compound & observed & functional & remark & result \\
\hline
junction between Cd₀.₅₆₂₅Zn₀.₄₃₇₅Se and Zn₀.₁₈₇₅Cd₀.₀₆₂₅Mg₀.₇₅Se, coherently strained to (001)-oriented InP & - & HSE06 + SOC & - & ΔEc (Zn0.1875Cd0.0625Mg0.75Se relative to Cd0.5625Zn0.4375Se) 0.777 eV; ΔEv (Cd0.5625Zn0.4375Se relative to Zn0.1875Cd0.0625Mg0.75Se) 0.598 eV; calculated band gap Eg of Cd0.5625Zn0.4375Se 1.68 eV; calculated band gap Eg of Zn₀.₁₈₇₅Cd₀.₀₆₂₅Mg₀.₇₅Se 3.06 eV \\
Zn0.0625Cd0.9375Se/Zn0.5Mg0.5Se0.375Te0.625 on MgSe0.6875Te0.3125(001) & - & HSE06 + SOC & - & ΔEc (Zn₀.₅Mg₀.₅Se₀.₃₇₅Te₀.₆₂₅ relative to Zn₀.₀₆₂₅Cd₀.₉₃₇₅Se) 1.11 eV; ΔEv (Zn₀.₀₆₂₅Cd₀.₉₃₇₅Se relative to Zn₀.₅Mg₀.₅Se₀.₃₇₅Te₀.₆₂₅) -0.244 eV; calculated band gap Eg of Zn₀.₀₆₂₅Cd₀.₉₃₇₅Se 1.41 eV; calculated band gap Eg of Zn₀.₅Mg₀.₅Se₀.₃₇₅Te₀.₆₂₅ 2.28 eV \\
Ca0.5Pb0.5TiO3/NaSbO3 on Sr0.5Ca0.5GeO3(001) & - & a dielectric-dependent hybrid + SOC & this method failed a lab check: barrier for electrons & ΔEc (NaSbO₃ relative to Ca₀.₅Pb₀.₅TiO₃) -0.636 eV \\
junction between Ge and Si, coherently strained to (001)-oriented Si₀.₂₅Ge₀.₇₅ & the interface of Si with Ge: conduction band offset = 0.15 eV (Si's edge is the higher, 298 K, n-n heterojunction, Ge grown on cleaved Si, current-voltage), valence band offset = 0.74 eV (in size, Ge grown on Si, not strain-free) & HSE06 + SOC & - & ΔEc (Si relative to Ge) -0.727 eV; ΔEv (Ge relative to Si) 0.651 eV; calculated band gap Eg of Ge 0.704 eV; calculated band gap Eg of Si 0.627 eV \\
AlP0.75Sb0.25/In0.125Ga0.875P on AlAs0.0625P0.9375(110) & - & HSE06 + SOC & - & ΔEc (In₀.₁₂₅Ga₀.₈₇₅P relative to AlP₀.₇₅Sb₀.₂₅) 0.778 eV; ΔEv (AlP₀.₇₅Sb₀.₂₅ relative to In₀.₁₂₅Ga₀.₈₇₅P) 0.348 eV; calculated band gap Eg of AlP₀.₇₅Sb₀.₂₅ 1.03 eV; calculated band gap Eg of In₀.₁₂₅Ga₀.₈₇₅P 2.16 eV \\
junction between Ga₀.₅₆₂₅In₀.₄₃₇₅As and Al₀.₃₁₂₅In₀.₆₈₇₅P, coherently strained to (001)-oriented In₀.₃₇₅Ga₀.₆₂₅As & - & HSE06 + SOC & - & ΔEc (Al0.3125In0.6875P relative to Ga0.5625In0.4375As) 0.694 eV; ΔEv (Ga0.5625In0.4375As relative to Al0.3125In0.6875P) 0.570 eV; calculated band gap Eg of Ga0.5625In0.4375As 0.723 eV; calculated band gap Eg of Al0.3125In0.6875P 1.99 eV \\
junction between Ga₀.₃₇₅In₀.₆₂₅As and In₀.₁₂₅Al₀.₆₈₇₅Ga₀.₁₈₇₅As₀.₅₆₂₅Sb₀.₄₃₇₅, coherently strained to (001)-oriented InP & - & HSE06 + SOC & - & ΔEc (In0.125Al0.6875Ga0.1875As0.5625Sb0.4375 relative to Ga0.375In0.625As) 1.04 eV; ΔEv (Ga0.375In0.625As relative to In0.125Al0.6875Ga0.1875As0.5625Sb0.4375) -0.0646 eV; calculated band gap Eg of Ga0.375In0.625As 0.536 eV; calculated band gap Eg of In₀.₁₂₅Al₀.₆₈₇₅Ga₀.₁₈₇₅As₀.₅₆₂₅Sb₀.₄₃₇₅ 1.51 eV \\
junction between GaSb₀.₃₁₂₅As₀.₆₈₇₅ and Al₀.₁₈₇₅Ga₀.₈₁₂₅As₀.₉₃₇₅Sb₀.₀₆₂₅, coherently strained to (001)-oriented AlAs₀.₈₇₅Sb₀.₁₂₅ & - & HSE06 + SOC & - & ΔEc (Al0.1875Ga0.8125As0.9375Sb0.0625 relative to GaSb0.3125As0.6875) 0.0263 eV; ΔEv (GaSb0.3125As0.6875 relative to Al0.1875Ga0.8125As0.9375Sb0.0625) 0.387 eV; calculated band gap Eg of GaSb0.3125As0.6875 0.862 eV; calculated band gap Eg of Al₀.₁₈₇₅Ga₀.₈₁₂₅As₀.₉₃₇₅Sb₀.₀₆₂₅ 1.28 eV \\
junction between InAs and In₀.₁₈₇₅Al₀.₅₆₂₅Ga₀.₂₅As₀.₄₃₇₅Sb₀.₅₆₂₅, coherently strained to (001)-oriented InP & - & HSE06 + SOC & - & ΔEc (In₀.₁₈₇₅Al₀.₅₆₂₅Ga₀.₂₅As₀.₄₃₇₅Sb₀.₅₆₂₅ relative to InAs) 1.14 eV; ΔEv (InAs relative to In₀.₁₈₇₅Al₀.₅₆₂₅Ga₀.₂₅As₀.₄₃₇₅Sb₀.₅₆₂₅) -0.154 eV; calculated band gap Eg of InAs 0.319 eV; calculated band gap Eg of In₀.₁₈₇₅Al₀.₅₆₂₅Ga₀.₂₅As₀.₄₃₇₅Sb₀.₅₆₂₅ 1.30 eV \\
junction between In₀.₁₂₅Ga₀.₈₇₅As₀.₆₈₇₅P₀.₃₁₂₅ and AlAs, coherently strained to (001)-oriented GaAs & - & HSE06 + SOC & - & ΔEc (AlAs relative to In₀.₁₂₅Ga₀.₈₇₅As₀.₆₈₇₅P₀.₃₁₂₅) 0.0627 eV; ΔEv (In₀.₁₂₅Ga₀.₈₇₅As₀.₆₈₇₅P₀.₃₁₂₅ relative to AlAs) 0.469 eV; calculated band gap Eg of In₀.₁₂₅Ga₀.₈₇₅As₀.₆₈₇₅P₀.₃₁₂₅ 1.44 eV; calculated band gap Eg of AlAs 1.97 eV \\
GaAs/AlP on GaAs(001) & - & HSE06 + SOC & - & ΔEc (AlP relative to GaAs) -0.337 eV; ΔEv (GaAs relative to AlP) 0.919 eV; calculated band gap Eg of GaAs 1.30 eV; calculated band gap Eg of AlP 1.89 eV \\
junction between Al₀.₀₆₂₅Ga₀.₉₃₇₅As₀.₅Sb₀.₅ and Al₀.₇₅In₀.₂₅As, coherently strained to (001)-oriented InP & - & HSE06 + SOC & - & ΔEc (Al0.75In0.25As relative to Al0.0625Ga0.9375As0.5Sb0.5) 0.229 eV; ΔEv (Al0.0625Ga0.9375As0.5Sb0.5 relative to Al0.75In0.25As) 0.700 eV; calculated band gap Eg of Al₀.₀₆₂₅Ga₀.₉₃₇₅As₀.₅Sb₀.₅ 0.824 eV; calculated band gap Eg of Al0.75In0.25As 1.75 eV \\
CaHfO3/AgNbO3 on SrTiO3(001) & - & a dielectric-dependent hybrid + SOC & this method failed a lab check: barrier for electrons & ΔEc (AgNbO₃ relative to CaHfO₃) -3.30 eV \\
junction between β-In0.25Al0.75GaO3 and β-In0.5Al1.5O3, coherently strained to (001)-oriented β-In0.5Al1.5O3 & - & a dielectric-dependent hybrid + SOC & - & ΔEc (β-In0.5Al1.5O3 relative to β-In0.25Al0.75GaO3) 0.396 eV; calculated band gap Eg of β-In0.25Al0.75GaO3 5.49 eV; calculated band gap Eg of β-In0.5Al1.5O3 6.10 eV \\
junction between PbTiO₃ and NaSbO₃, coherently strained to (001)-oriented LSAT & - & a dielectric-dependent hybrid + SOC & this method failed a lab check: barrier for electrons & ΔEc (NaSbO₃ relative to PbTiO₃) -0.871 eV \\
In0.25Ga0.75As0.3125P0.6875/In0.25Al0.75P on GaAs(001) & - & HSE06 + SOC & - & ΔEc (In₀.₂₅Al₀.₇₅P relative to In₀.₂₅Ga₀.₇₅As₀.₃₁₂₅P₀.₆₈₇₅) -0.203 eV; ΔEv (In₀.₂₅Ga₀.₇₅As₀.₃₁₂₅P₀.₆₈₇₅ relative to In₀.₂₅Al₀.₇₅P) 0.544 eV; calculated band gap Eg of In₀.₂₅Ga₀.₇₅As₀.₃₁₂₅P₀.₆₈₇₅ 1.71 eV; calculated band gap Eg of In₀.₂₅Al₀.₇₅P 2.05 eV \\
junction between InSb₀.₀₆₂₅As₀.₉₃₇₅ and In₀.₃₇₅Al₀.₆₂₅As₀.₈₇₅Sb₀.₁₂₅, coherently strained to (001)-oriented InAs & - & HSE06 + SOC & - & ΔEc (In0.375Al0.625As0.875Sb0.125 relative to InSb0.0625As0.9375) 0.745 eV; ΔEv (InSb0.0625As0.9375 relative to In0.375Al0.625As0.875Sb0.125) 0.0757 eV; calculated band gap Eg of InSb0.0625As0.9375 0.212 eV; calculated band gap Eg of In₀.₃₇₅Al₀.₆₂₅As₀.₈₇₅Sb₀.₁₂₅ 1.03 eV \\
Zn0.125Cd0.875Se/Zn0.5Cd0.5Se0.75Te0.25 on Zn0.25Cd0.75Se(001) & - & HSE06 + SOC & - & ΔEc (Zn₀.₅Cd₀.₅Se₀.₇₅Te₀.₂₅ relative to Zn₀.₁₂₅Cd₀.₈₇₅Se) 0.326 eV; ΔEv (Zn₀.₁₂₅Cd₀.₈₇₅Se relative to Zn₀.₅Cd₀.₅Se₀.₇₅Te₀.₂₅) -0.289 eV; calculated band gap Eg of Zn₀.₁₂₅Cd₀.₈₇₅Se 1.44 eV; calculated band gap Eg of Zn₀.₅Cd₀.₅Se₀.₇₅Te₀.₂₅ 1.47 eV \\
junction between PbTiO3 and KSb0.5Nb0.5O3, coherently strained to (001)-oriented KSb0.5Nb0.5O3 & - & a dielectric-dependent hybrid + SOC & this method failed a lab check: barrier for electrons & ΔEc (KSb0.5Nb0.5O3 relative to PbTiO3) 0.709 eV \\
junction between β-Al₀.₅In₀.₂₅Ga₁.₂₅O₃ and β-Al₁.₅In₀.₂₅Ga₀.₂₅O₃, coherently strained to (010)-oriented β-AlGaO₃ & - & a dielectric-dependent hybrid + SOC & - & ΔEc (β-Al₁.₅In₀.₂₅Ga₀.₂₅O₃ relative to β-Al₀.₅In₀.₂₅Ga₁.₂₅O₃) 0.805 eV; calculated band gap Eg of β-Al₀.₅In₀.₂₅Ga₁.₂₅O₃ 5.25 eV; calculated band gap Eg of β-Al₁.₅In₀.₂₅Ga₀.₂₅O₃ 6.40 eV \\
junction between Hg₀.₂₅Zn₀.₇₅S₀.₅Te₀.₅ and Zn₀.₉₃₇₅Mg₀.₀₆₂₅S₀.₃₁₂₅Se₀.₆₈₇₅, coherently strained to (001)-oriented GaAs & - & HSE06 + SOC & - & ΔEc (Zn₀.₉₃₇₅Mg₀.₀₆₂₅S₀.₃₁₂₅Se₀.₆₈₇₅ relative to Hg₀.₂₅Zn₀.₇₅S₀.₅Te₀.₅) 0.286 eV; ΔEv (Hg₀.₂₅Zn₀.₇₅S₀.₅Te₀.₅ relative to Zn₀.₉₃₇₅Mg₀.₀₆₂₅S₀.₃₁₂₅Se₀.₆₈₇₅) 0.909 eV; calculated band gap Eg of Hg₀.₂₅Zn₀.₇₅S₀.₅Te₀.₅ 1.33 eV; calculated band gap Eg of Zn₀.₉₃₇₅Mg₀.₀₆₂₅S₀.₃₁₂₅Se₀.₆₈₇₅ 2.52 eV \\
junction between Ga₀.₅In₀.₅As and Al₀.₅Ga₀.₅As₀.₉₃₇₅Sb₀.₀₆₂₅, coherently strained to (001)-oriented AlAs & - & HSE06 + SOC & - & ΔEc (Al0.5Ga0.5As0.9375Sb0.0625 relative to Ga0.5In0.5As) 0.714 eV; ΔEv (Ga0.5In0.5As relative to Al0.5Ga0.5As0.9375Sb0.0625) 0.317 eV; calculated band gap Eg of Ga0.5In0.5As 0.767 eV; calculated band gap Eg of Al₀.₅Ga₀.₅As₀.₉₃₇₅Sb₀.₀₆₂₅ 1.80 eV \\
junction between Ga₀.₄₃₇₅In₀.₅₆₂₅As and In₀.₂₅Ga₀.₇₅As₀.₆₈₇₅Sb₀.₃₁₂₅, coherently strained to (001)-oriented InP & - & HSE06 + SOC & - & ΔEc (In0.25Ga0.75As0.6875Sb0.3125 relative to Ga0.4375In0.5625As) 0.244 eV; ΔEv (Ga0.4375In0.5625As relative to In0.25Ga0.75As0.6875Sb0.3125) -0.295 eV; calculated band gap Eg of Ga0.4375In0.5625As 0.601 eV; calculated band gap Eg of In₀.₂₅Ga₀.₇₅As₀.₆₈₇₅Sb₀.₃₁₂₅ 0.550 eV \\
junction between In₀.₆₈₇₅Ga₀.₃₁₂₅As₀.₇₅P₀.₂₅ and Ga₀.₀₆₂₅In₀.₉₃₇₅P, coherently strained to (001)-oriented InP & - & HSE06 + SOC & - & ΔEc (Ga0.0625In0.9375P relative to In0.6875Ga0.3125As0.75P0.25) 0.291 eV; ΔEv (In0.6875Ga0.3125As0.75P0.25 relative to Ga0.0625In0.9375P) 0.351 eV; calculated band gap Eg of In₀.₆₈₇₅Ga₀.₃₁₂₅As₀.₇₅P₀.₂₅ 0.723 eV; calculated band gap Eg of Ga0.0625In0.9375P 1.36 eV \\
junction between In₀.₀₆₂₅Ga₀.₉₃₇₅As₀.₆₈₇₅P₀.₃₁₂₅ and In₀.₅Al₀.₄₃₇₅Ga₀.₀₆₂₅As₀.₉₃₇₅P₀.₀₆₂₅, coherently strained to (001)-oriented GaAs & - & HSE06 + SOC & - & ΔEc (In₀.₅Al₀.₄₃₇₅Ga₀.₀₆₂₅As₀.₉₃₇₅P₀.₀₆₂₅ relative to In₀.₀₆₂₅Ga₀.₉₃₇₅As₀.₆₈₇₅P₀.₃₁₂₅) -0.0138 eV; ΔEv (In₀.₀₆₂₅Ga₀.₉₃₇₅As₀.₆₈₇₅P₀.₃₁₂₅ relative to In₀.₅Al₀.₄₃₇₅Ga₀.₀₆₂₅As₀.₉₃₇₅P₀.₀₆₂₅) 0.00164 eV; calculated band gap Eg of In₀.₀₆₂₅Ga₀.₉₃₇₅As₀.₆₈₇₅P₀.₃₁₂₅ 1.47 eV; calculated band gap Eg of In₀.₅Al₀.₄₃₇₅Ga₀.₀₆₂₅As₀.₉₃₇₅P₀.₀₆₂₅ 1.46 eV \\
junction between In₀.₅₆₂₅Al₀.₀₆₂₅Ga₀.₃₇₅As and GaSb₀.₅As₀.₅, coherently strained to (001)-oriented InP & - & HSE06 + SOC & - & ΔEc (GaSb0.5As0.5 relative to In0.5625Al0.0625Ga0.375As) 0.444 eV; ΔEv (In0.5625Al0.0625Ga0.375As relative to GaSb0.5As0.5) -0.394 eV; calculated band gap Eg of In₀.₅₆₂₅Al₀.₀₆₂₅Ga₀.₃₇₅As 0.691 eV; calculated band gap Eg of GaSb0.5As0.5 0.741 eV \\
junction between In₀.₁₈₇₅Ga₀.₈₁₂₅As₀.₆₈₇₅Sb₀.₃₁₂₅ and In₀.₁₂₅Al₀.₆₈₇₅Ga₀.₁₈₇₅As₀.₆₂₅Sb₀.₃₇₅, coherently strained to (001)-oriented InP & - & HSE06 + SOC & - & ΔEc (In₀.₁₂₅Al₀.₆₈₇₅Ga₀.₁₈₇₅As₀.₆₂₅Sb₀.₃₇₅ relative to In₀.₁₈₇₅Ga₀.₈₁₂₅As₀.₆₈₇₅Sb₀.₃₁₂₅) 0.742 eV; ΔEv (In₀.₁₈₇₅Ga₀.₈₁₂₅As₀.₆₈₇₅Sb₀.₃₁₂₅ relative to In₀.₁₂₅Al₀.₆₈₇₅Ga₀.₁₈₇₅As₀.₆₂₅Sb₀.₃₇₅) 0.244 eV; calculated band gap Eg of In₀.₁₈₇₅Ga₀.₈₁₂₅As₀.₆₈₇₅Sb₀.₃₁₂₅ 0.569 eV; calculated band gap Eg of In₀.₁₂₅Al₀.₆₈₇₅Ga₀.₁₈₇₅As₀.₆₂₅Sb₀.₃₇₅ 1.55 eV \\
junction between SrTiO₃ and AgTaO₃, coherently strained to (001)-oriented LaGaO₃ & - & a dielectric-dependent hybrid + SOC & this method failed a lab check: barrier for electrons & ΔEc (AgTaO₃ relative to SrTiO₃) 0.109 eV \\
junction between CaSnO₃ and NaSbO₃, coherently strained to (001)-oriented NdGaO₃ & - & a dielectric-dependent hybrid + SOC & this method failed a lab check: barrier for electrons & ΔEc (NaSbO₃ relative to CaSnO₃) -1.93 eV \\
junction between Si and Ge₀.₃₁₂₅Si₀.₆₈₇₅, coherently strained to (001)-oriented Si₀.₇₅Ge₀.₂₅ & - & HSE06 + SOC & - & ΔEc (Ge0.3125Si0.6875 relative to Si) 0.252 eV; ΔEv (Si relative to Ge0.3125Si0.6875) -0.204 eV; calculated band gap Eg of Si 0.961 eV; calculated band gap Eg of Ge0.3125Si0.6875 1.01 eV \\
junction between Ga₀.₁₈₇₅In₀.₈₁₂₅As and In₀.₁₂₅Al₀.₇₅Ga₀.₁₂₅As₀.₄₃₇₅Sb₀.₅₆₂₅, coherently strained to (001)-oriented In₀.₇₅Al₀.₂₅As & - & HSE06 + SOC & - & ΔEc (In0.125Al0.75Ga0.125As0.4375Sb0.5625 relative to Ga0.1875In0.8125As) 1.18 eV; ΔEv (Ga0.1875In0.8125As relative to In0.125Al0.75Ga0.125As0.4375Sb0.5625) -0.0924 eV; calculated band gap Eg of Ga0.1875In0.8125As 0.406 eV; calculated band gap Eg of In₀.₁₂₅Al₀.₇₅Ga₀.₁₂₅As₀.₄₃₇₅Sb₀.₅₆₂₅ 1.49 eV \\
junction between Si₀.₄₀₆₂₅Ge₀.₅₃₁₂₅Sn₀.₀₆₂₅ and Ge₀.₁₈₇₅Si₀.₈₁₂₅, coherently strained to (001)-oriented Si₀.₇₅Ge₀.₂₅ & - & HSE06 + SOC & - & ΔEc (Ge0.1875Si0.8125 relative to Si0.40625Ge0.53125Sn0.0625) -0.179 eV; ΔEv (Si0.40625Ge0.53125Sn0.0625 relative to Ge0.1875Si0.8125) 0.554 eV; calculated band gap Eg of Si₀.₄₀₆₂₅Ge₀.₅₃₁₂₅Sn₀.₀₆₂₅ 0.632 eV; calculated band gap Eg of Ge0.1875Si0.8125 1.01 eV \\